| formula | symmetry | system | method | remark | E_surf [J m-2] |
|---|---|---|---|---|---|
| alpha-NiS | P63/mmc | (10-10) surface, 11.8 Å thin film | r2SCAN | - | 0.56 |
| ZrTiGeSi3 | C2 | (100) surface, 4.3 Å thin film | r2SCAN | - | 1.37 |
| InAl4P2As3 | Imm2 | (100) surface, 8.0 Å thin film | PBEsol+D3(BJ) | doubtful: it includes the strain energy of another functional's geometry | 1.04 |
| LiInSi2O6 clinopyroxene | - | (001) surface, 5.1 Å thin film | r2SCAN | - | 1.44 |
| Ni2CuIn2 | P-3m1 | (10-10) surface, 7.1 Å thin film | r2SCAN | - | 1.57 |
| Au2GaTe3 | Cc | (010) surface, 6.6 Å thin film | WC | doubtful: it includes the strain energy of another functional's geometry | 0.38 |
| Au3Ag7 | C2/m | (100) surface, 7.9 Å thin film | HSE12s | doubtful: it includes the strain energy of another functional's geometry | 0.91 |
| Ti2Ru3Ga | P-3m1 | (10-10) surface, 3.7 Å thin film | rev-vdW-DF2 | doubtful: it includes the strain energy of another functional's geometry | 2.80 |